First-principles data

At the r2SCAN+rVV10 level, one B atom on suspended monolayer hexagonal BN with a tetravacancy of one N and its three bonded neighbours (remark: not checked against measurements; roughly relaxed, and needn't be a minimum or a saddle) shows an energy relative to the free atom (held at the neck of the widest channel) of -2.63 eV.